DFT results

According to optPBE-vdW, Ga3AlAs2Sb2 [Pmm2] (remark: without LO-TO splitting) has a top zone-centre optical mode of 332 cm-1.

At the DD-r2SCANH level, AsSeBr [R3m] (using the SbSeBr cell parameters) shows a computed smallest valence-to-conduction band gap at the same k-point of 1.693 eV.

At the DFT (r2SCAN) level, ordered Mg1.5Zn1.5Y2Mn [I4/mmm] (remark: doubtful: the cell and its end members may not have kept one structure) shows an energy of mixing ΔE_mix (reference states: Mg3Y2Mn and Zn3Y2Mn, both in space group P4/mmm) of 34.91 meV/atom.

According to DFT (r2SCAN), MgZnSSe [R3m] has an atomic volume of 23 Å³ per atom.